Simulation summary

Task: estimate the r²SCAN+rVV10 result for a freestanding ZrO$_2$ membrane with (001) faces and 6 cation layers, derived from the antipolar orthorhombic Pbca polymorph (indexed on a 10.1 × 5.3 × 5.1 Å cell, at -3% biaxial strain, bare) (remark: not checked against measurements).
Answer: separation of cation layers 1 and 2 (layer 1 outermost, mean of the two faces) 2.574 angstrom, separation of cation layers 2 and 3 (layer 1 outermost, mean of the two faces) 2.603 angstrom and separation of cation layers 3 and 4 (layer 1 outermost, mean of the two faces) 2.598 angstrom